Computed values

Formula	Case	Functional	Remark	Result
polar o-phase (Pca21) ZrO2 (111) film with 5 layers of metal ions and vacuum on both sides	polar axis c, with 3 HCl taken up on each face per 46 Å² cell	r2SCAN+rVV10	not checked against measurements; it may have no barrier to the lower form; only metastable	mean bond length of Cl bound to 1 cation (at the polarization's positive face) 2.59 Å; mean Bader charge of Cl bound to 1 cation (at the polarization's positive face) -0.71 e; mean bond distance from Cl to its 2 nearest-neighbor cations at the surface the polarization points toward 2.72 Å; mean net Bader charge of Cl coordinated to 2 metal atoms at the positive polar face -0.70 e; mean bond distance from Cl to its 3 nearest-neighbor cations at the surface the polarization points toward 2.72 Å; mean net Bader charge of Cl coordinated to 3 metal atoms at the positive polar face -0.68 e
freestanding (101)-oriented tetragonal Hf0.5Zr0.5O2 (P42/nmc) thin film with a thickness of 5 cation layers	indexed on a 3.6 × 3.6 × 5.2 Å cell, Hf and Zr in alternate planes, with 3 HCl taken up on each face per 45 Å² cell	r2SCAN+rVV10	not checked against measurements; it may have no barrier to the lower form; sensitive to the arrangement of H; only metastable	mean bond length of Cl bound to 1 cation (at the face with the lower vacuum level) 2.50 Å; mean Bader charge of Cl bound to 1 cation (at the face with the lower vacuum level) -0.66 e; mean bond distance from Cl to its 2 nearest-neighbor cations at the surface where the vacuum level is lower 2.70 Å; average QTAIM atomic charge of Cl coordinated to 2 cations at the surface with the lower vacuum level -0.69 e; mean bond distance from O to its 3 nearest-neighbor cations at the surface where the vacuum level is lower 2.10 Å; average QTAIM atomic charge of O coordinated to 3 cations at the surface with the lower vacuum level -1.31 e
polar o-phase (Pca21) HfO2 (101) film with 8 layers of metal ions and vacuum on both sides	polar axis c, with 3 HCl taken up on each face per 36 Å² cell, faces named by its polarization as cut	r2SCAN+rVV10	not checked against measurements; the film left that phase as it relaxed, and what it became depends on the search	mean bond length of Cl bound to 1 cation (at the polarization's negative face) 2.48 Å; mean Bader charge of Cl bound to 1 cation (at the polarization's negative face) -0.65 e; average bond length d_avg of Cl coordinated to 2 metal atoms at the surface with negative polarization charge 2.56 Å; average Bader charge of 2-fold cation-coordinated chlorine at the negatively polarized surface -0.67 e; average bond length d_avg of O coordinated to 3 metal atoms at the surface with negative polarization charge 2.10 Å; average Bader charge of 3-fold cation-coordinated oxygen at the negatively polarized surface -1.31 e